r2SCAN+rVV10 gives HgUCl4 (C2/c) an electron density of states mass of 14 m_e, an effective density of conduction states at 300 K of 1.3e+21 per cm³, a distance to the next conduction band of its spin of 0.00 eV, a distance to the conduction bottom of the other spin of 0.73 eV, a hole mass of 1.4 m_e and a hole density of states mass of 4.7 m_e.
r²SCAN predicts that CaNiC2 (Amm2) has a mean Bader basin volume (Ca) of 12.1 Å³, a mean Bader basin volume (Ni) of 13.7 Å³ and a mean Bader basin volume (C) of 12.0 Å³.
HSE gives Rb3Cu2NiBr8 (P21/m) a computed band gap of 0.0 eV.
r²SCAN gives NaLi3MnN3 (R-3) a resistivity times mean free path along worst axis of 121 ×10⁻¹⁶ Ω m² and a spin polarisation of current of 100 %.
r2SCAN+rVV10 predicts that C15H11IO2S (P-1) has an electrons per atom (filled shells, S 3p) of 2.8, a band centre from the valence band top (filled shells, S 3p) of -5.23 eV, an electrons per atom (filled shells, I 5p) of 4.9 and a band centre from the valence band top (filled shells, I 5p) of -1.59 eV.
r2SCAN+rVV10 gives Cs2ReCl4F2 (C2/m) an electron density of states mass of 21 m_e, an effective density of conduction states at 300 K of 2.3e+21 per cm³, a distance to the next conduction band of its spin of 0.53 eV, a hole mass of 11 m_e, a hole density of states mass of 12 m_e and an effective density of valence states at 300 K of 1e+21 per cm³.
r²SCAN gives Co3Cu (R-3m) a mean Bader charge (Co) of 0.02 e and a mean Bader charge (Cu) of -0.05 e.
r2SCAN+rVV10 gives SrSn2Se3 (Pmc21) a distance to the next valence band of 0.32 eV.
r²SCAN gives Ni13Ir3 (Amm2) (remark: metallic, and in good metals electrons carry most of the heat) a bulk over shear modulus of 2.16, a longitudinal sound speed of 5.57 km/s, a transverse sound speed of 2.98 km/s, a mean sound speed of 3.33 km/s, a Debye temperature of 441 K and a minimum lattice thermal conductivity of 1.3 W/(m K).
r2SCAN+rVV10 gives C10H8Br2CdCl2N2 (P21/c) an electrons per atom (filled shells, C 2p) of 2.8, a band centre from the valence band top (filled shells, C 2p) of -4.67 eV, an electrons per atom (filled shells, Br 4p) of 5.0, a band centre from the valence band top (filled shells, Br 4p) of -1.86 eV, an electrons per atom (filled shells, Cl 3p) of 5.7 and a band centre from the valence band top (filled shells, Cl 3p) of -1.06 eV.
r2SCAN+rVV10 gives Ba2LaMnSe5 (Cmc21) an electrons per atom (filled shells, Ba 5p) of 6.0, a band centre from the valence band top (filled shells, Ba 5p) of -12.28 eV, an electrons per atom (filled shells, La 5d) of 1.8, an electrons per atom (filled shells, La 4f) of 0.2, a band centre from the valence band top (filled shells, La 4f) of -1.08 eV and an electrons per atom (filled shells, Mn 3d) of 5.4.
r2SCAN+rVV10 gives C12H18Cl4N2OZn (P-1) a distance to the next valence band of 0.04 eV.